Crystal; System; Method; Remark; Total electron-impact ionization cross section at 70 eV [Å²]; Total electron-impact ionization cross section at 100 eV [Å²]; Total electron-impact ionization cross section at 200 eV [Å²]; Total electron-impact ionization cross section at 500 eV [Å²]; Total electron-impact ionization cross section at 1000 eV [Å²]
gaseous SiH3(dmp); name: (3-dimethylaminopropyl)silane; binary-encounter-Bethe (BEB) theory on G0W0 levels//ωB97X-D3(BJ); not checked against measurements; 21.8; 21.0; 16.3; 9.40; 5.65
gaseous PH2(NiPr2); name: (diisopropylamino)phosphine; binary-encounter-Bethe (BEB) theory on Hartree-Fock orbitals with an ωB97M-V threshold; not checked against measurements; 22.1; 21.4; 16.9; 9.81; 5.92
gaseous WCl2(OH); name: dichloro(hydroxo)tungsten; binary-encounter-Bethe (BEB) theory on G0W0 levels//ωB97X-D3(BJ); not checked against measurements; 14.4; 13.9; 11.0; 6.42; 3.88
gaseous Ti(OMe)4(SMe2); name: (dimethyl sulfide)tetramethoxotitanium; binary-encounter-Bethe (BEB) theory on G0W0 levels//ωB97X-D3(BJ); not checked against measurements; 34.7; 34.1; 27.5; 16.4; 9.98